aqueous oxidation of the Si-Si bond of SiH2(NH2)-SiH3 (a cluster model of silicon-rich nitride) by peracetic acid, multistep oxidation in 1 M etchant with 3 extra explicit solvent waters; ωB97M-V/SMD//B3LYP-D4 (remark: this method missed its lab check; probably overstates the barrier, as another protonated group would leave first); free energy of activation ΔG_act (25 °C, max. rise from reactants or any prior minimum): 45.0 kJ/mol; log₁₀(k_TST/s⁻¹) per bond (25 °C, [etchant] = 1 M): 4.9; log10 k_Eyring (second order, per bond, k in L mol⁻¹ s⁻¹, dilute limit, 25 °C): 8.3
aqueous cleavage of the Sn-O bond of Sn(OH)3-OGa(OH)2(H2O) (a cluster model of an oxide of In, Ga, Zn or Sn, such as IGZO or ITO) by acid hydrolysis with H3O⁺, hydrolysis reaction, 3 additional explicit waters, etchant concentration 1 mol/L; LC-ωPBE-D3(BJ)/SMD//B3LYP-D4 (remark: this method missed its lab check; the metal has fewer neighbors than in many solids, so may react far more easily than its film; the metal may hold too few waters; ωB97M-V's barriers on metals are below measured ones; forms with a further bridge, which can be much lower, were left out); free energy of activation ΔG_act (25 °C, max. rise from reactants or any prior minimum): 50.7 kJ/mol; log₁₀(k_TST/s⁻¹) per bond (25 °C, [etchant] = 1 M): 3.9
the aqueous cleavage of the Si-Ge bond of SiH3-GeH3 (a cluster model of SiGe) by HF2⁻ with NH4⁺, 3 further explicit waters, etchant at 1 mol/L, its parts already together, associative path; r2SCAN-D4/SMD//B3LYP-D4 (remark: this method missed its lab check; rough, as its top isn't a saddle; ωB97M-V's barriers for Ge and SiGe are far above those from measured etch rates); free energy of activation ΔG_act (25 °C, max. rise from reactants or any prior minimum): 83.3 kJ/mol; log10(k_Eyring/s⁻¹) per bond at 25 °C with 1 mol/L pre-associated etchant: -1.8
aqueous cleavage of the Si-O bond of Si(OH)-O at a corner of the cage Si4O6, whose other corners bear H (a cluster model of SiO2) by water (helped by H3PO4), plus 3 explicit H2O, etchant conc. 1 M, proceeding associatively on a path other than the lowest found; r2SCAN-D4/SMD//B3LYP-D4 (remark: this method missed its lab check); free energy of activation ΔG_act (25 °C, max. rise from reactants or any prior minimum): 58.1 kJ/mol
Si–H bond-breaking reaction of silicon with HF in aqueous media (cluster model: SiH(SiH₃)F–H), plus 3 explicit H2O, etchant conc. 1 M, proceeding associatively; ωB97M-V/C-PCM//B3LYP-D4 (remark: this method missed its lab check); free energy of activation ΔG_act (25 °C, max. rise from reactants or any prior minimum): 65.7 kJ/mol; log₁₀(k_TST/s⁻¹) per bond (25 °C, [etchant] = 1 M): 1.3
aqueous cleavage of the Si-O bond of Si(OH)2F-OH by F⁻ with NH4⁺, 3 additional explicit water molecules, 1 M preassociated etchant, associative pathway; PBE0-D3(BJ)/SMD//B3LYP-D4 (remark: this method missed its lab check); free energy of activation ΔG_act (25 °C, max. rise from reactants or any prior minimum): 53.7 kJ/mol; log10(k_Eyring/s⁻¹) per bond at 25 °C with 1 mol/L pre-associated etchant: 3.4
Si–Si oxidation reaction between the HO₂⁻ anion and the Si(SiH₃)F₂–SiH₃ molecular cluster model of silicon in water, extra explicit H2O: 2, etchant: 1 mol/L, path: alternative to lowest found, mechanism: multistep oxidation; LC-ωPBE-D3(BJ)/SMD//B3LYP-D4 (remark: this method missed its lab check; rough, as a constrained structure stands in for a saddle); free energy of activation ΔG_act (25 °C, max. rise from reactants or any prior minimum): 40.6 kJ/mol
the aqueous cleavage of the Si-O bond of SiF2-O in the ring SiF2O(SiH2O) (a cluster model of strained SiO2) by HF with H3O⁺, 3 further explicit waters, etchant at 1 mol/L, its parts already together, associative path; ωB97M-V/C-PCM//B3LYP-D4 (remark: this method missed its lab check; rough, as its top isn't a saddle); free energy of activation ΔG_act (25 °C, max. rise from reactants or any prior minimum): 38.8 kJ/mol; log10(k_Eyring/s⁻¹) per bond at 25 °C with 1 mol/L pre-associated etchant: 6.0
reaction Si(SiH₃)F₂-SiH₃ + H2O (Si-Si cleavage, aqueous, Si cluster model), extra explicit H2O: 6, medium: pure water, mechanism: associative; ωB97M-V/SMD//B3LYP-D4 (remark: this method missed its lab check); free energy of activation ΔG_act (25 °C, max. rise from reactants or any prior minimum): 66.1 kJ/mol; log10 of the per-bond transition state theory rate in s⁻¹ at 25 °C in pure H2O: 1.2
wet-etch step in which aqueous HF₂⁻ cleaves the SiC or SiCO model cluster Si(OH)₃-CH₂Si(OH)₃ at the Si-C bond, plus 3 explicit H2O, etchant conc. 1 M, proceeding associatively; PBE0-D3(BJ)/SMD//B3LYP-D4 (remark: this method missed its lab check); free energy of activation ΔG_act (25 °C, max. rise from reactants or any prior minimum): 133.6 kJ/mol; log₁₀(k_TST/s⁻¹) per bond (25 °C, [etchant] = 1 M): -10.6
aqueous hydrolysis of the Si–O bond in the Hf silicate model cluster SiF₃-OHf(OH)₃ with the assistance of H₃PO₄, plus 3 explicit H2O, etchant conc. 1 M, proceeding associatively on a path other than the lowest found; r2SCAN-D4/SMD//B3LYP-D4 (remark: this method missed its lab check; rough, as a constrained structure stands in for a saddle; the metal has fewer neighbors than in many solids, so may react far more easily than its film; the metal may hold too few waters; forms with a further bridge, which can be much lower, were left out); free energy of activation ΔG_act (25 °C, max. rise from reactants or any prior minimum): 43.9 kJ/mol
H₂O₂/HCl oxidation of the Si-H bond in the SiGe cluster model SiH(GeH₃)₂-H, in water, concerted oxidation pathway, 3 extra explicit waters, 1 mol L⁻¹ pre-associated etchant; LC-ωPBE-D3(BJ)/SMD//B3LYP-D4 (remark: this method missed its lab check); free energy of activation ΔG_act (25 °C, max. rise from reactants or any prior minimum): 162.2 kJ/mol; log10(k_Eyring/s⁻¹) per bond at 25 °C with 1 mol/L pre-associated etchant: -15.6
breaking of the W-O bond in a cluster model of WO₃, WO₂(OH)-OWO₂OH, on reaction with H₃PO₄ in the aqueous phase, 1 further explicit water, etchant at 1 mol/L, an alternative to the lowest path found, a path on which the metal first binds the new group; PBE0-D3(BJ)/SMD//B3LYP-D4 (remark: this method missed its lab check; the metal has fewer neighbors than in many solids, so may react far more easily than its film; the metal may hold too few waters; ωB97M-V's barriers on metals are below measured ones; forms with a further bridge, which can be much lower, were left out); free energy of activation ΔG_act (25 °C, max. rise from reactants or any prior minimum): 42.4 kJ/mol
reaction in which H₂O₂ in water oxidizes the germanium–silicon bond of the SiGe model cluster GeH₂(SiH₃)-SiH₃, 1 further explicit water, etchant at 1 mol/L, an alternative to the lowest path found, one-step oxidation; r2SCAN-D4/SMD//B3LYP-D4 (remark: this method missed its lab check; ωB97M-V's barriers for Ge and SiGe are far above those from measured etch rates); free energy of activation ΔG_act (25 °C, max. rise from reactants or any prior minimum): 137.7 kJ/mol
the aqueous cleavage of the Ge-Ge bond of GeH3-GeH3 (a cluster model of germanium) by OH⁻ with N(CH3)4⁺, 3 further explicit waters, etchant at 1 mol/L, its parts already together, direct path with no adduct; r2SCAN-D4/SMD//B3LYP-D4 (remark: this method missed its lab check; a structure keeps a stray imaginary mode; ωB97M-V's barriers for Ge and SiGe are far above those from measured etch rates); free energy of activation ΔG_act (25 °C, max. rise from reactants or any prior minimum): 89.5 kJ/mol; log10(k_Eyring/s⁻¹) per bond at 25 °C with 1 mol/L pre-associated etchant: -2.9
hydrolytic cleavage of the indium–arsenic bond of the InAs model compound In(OH)₂(H₂O)-AsH₂ by H2O in an aqueous medium, no further explicit waters, etchant at 1 mol/L, hydrolysis; LC-ωPBE-D3(BJ)/SMD//B3LYP-D4 (remark: this method missed its lab check; the metal has fewer neighbors than in many solids, so may react far more easily than its film; the metal may hold too few waters; ωB97M-V's barriers on metals are below measured ones); free energy of activation ΔG_act (25 °C, max. rise from reactants or any prior minimum): 100.5 kJ/mol; log10 of the per-bond transition state theory rate in s⁻¹ at 25 °C in pure H2O: -4.8